compound & space group & theory & result \\
\hline
GaAl2Te3 & C2/m & HSE06 & calculated E$_{g}$ 2.17 eV \\
orthorhombic Sr-Ni-Sn compound SrNiSn$_{4}$ & Cmcm, No. 63 & r²SCAN & mass density 6.99 g/cm3; formation energy with respect to competing phases 68 meV per atom; cohesive energy per atom 3.55 eV atom⁻¹; density of states at the Fermi level 0.50 per eV per atom \\
orthorhombic scandium molybdenum silicide ScMoSi & Pnma, No. 62 & r²SCAN & net magnetic moment μ 0.00 μB/atom \\
Ca2SiO4 & Fd-3m & r²SCAN & net magnetic moment μ 0.00 μB/atom \\